Simulation summary

crystal  case  theory  remark  result
In/Ta co-substituted Hf₀.₅Zr₀.₅O₂ (monoclinic, P21/c) with cation fractions of 6.25% and 6.25%, respectively  fully relaxed, single Hf₁₄Zr₁₄In₂Ta₂O₆₄ SQS  r2SCAN+rVV10  -  effective coordination number of In 6.5; mean bond length of In 2.188 Å; effective coordination number of Hf 6.7; mean bond length of Hf 2.127 Å; effective coordination number of Zr 6.7; mean bond length of Zr 2.139 Å
8-formula-unit anatase TiO₂ cell containing 4 In_Ti and 2 oxygen vacancies (V_O)  space group C2/m, lowest-energy configuration sampled, fully relaxed at zero pressure  r2SCAN+rVV10  not checked against measurements; the anatase cell is partly reconstructed  effective coordination number of In 5.9; largest displacement of In from its ideal site 1.00 Å; largest displacement of O from its ideal site 1.24 Å
LaInO₃ crystallized in a perovskite lattice  Pnma (No. 62), relaxed to zero stress  r2SCAN+rVV10  not checked against measurements  effective coordination number of In 6; largest displacement of In from its ideal site 0.00 Å; largest displacement of O from its ideal site 0.70 Å
(In, Ta)-codoped t-Hf₀.₅Zr₀.₅O₂ (P42/nmc) with dopants on 12.5% and 12.5% of cation sites, respectively  fully relaxed, single Hf₁₂Zr₁₂In₄Ta₄O₆₄ SQS  r2SCAN+rVV10  -  effective coordination number of In 5.8; mean bond length of In 2.168 Å; effective coordination number of Hf 6.4; mean bond length of Hf 2.128 Å; effective coordination number of Zr 6.4; mean bond length of Zr 2.137 Å